Sr2SbAs5 [Cm]; PBEsol; B0: 42 GPa
AgAl7 [P4/mmm]; EAM (force field); B0: 87 GPa
TaMoIr2 [Pmmm]; PBEsol; B0: 319 GPa
Nb5 Ta1 [Cmmm]; PBEsol; B0: 187 GPa
Si3 Sn1 [P-3m1]; PBEsol; B0: 73 GPa
Ca1 Pd2 Sr1 Zn1 [Imm2]; PET-OMat-S (machine-learned potential); B0: 51 GPa
Au2 Ca1 Ge2 Y1 [P-3m1]; HSE06; B0: 72 GPa
Al3 Mg3 Pt1 Si2 [P-62m]; PET-OMat-S (machine-learned potential); B0: 83 GPa
Ca1 I4 Li2 [C2/m]; LC-ωPBE; B0: 13 GPa
Ir1 Si1 Ta1 [F-43m]; BLYP; B0: 199 GPa
SrAgIn [C2/m]; PBEsol; B0: 46 GPa
Cs2 Pd1 S2 [Immm]; PET-OMAD-S (machine-learned potential); B0: 34 GPa